optB88-vdW predicts that Sr₃LaSi₈ (space group R32) (remark: doubtful) has a density of electronic states g(E) within roughly 0.4 eV on either side of the Fermi level of 0.352 states/eV per atom.